First-principles data

| crystal | system | functional | remark | isotropic ⁶⁹Ga hyperfine coupling a [MHz] | axial ⁶⁹Ga hyperfine coupling b (A∥ = a + 2b) [MHz] |
|---|---|---|---|---|---|
| wurtzite gallium(III) nitride | Al-Li pair (AlGa–LiGa), charge -1, spin 1/2, about C1 symmetry, nucleus: Ga with 4 N at 1.93 to 1.96 Å, 1.94 Å from the atom with the most spin, the higher in isotropic coupling's size of 2 such | PBEsol on HSE06 geometries | the isotropic part lacks core polarization | -67.9 | 1.58 |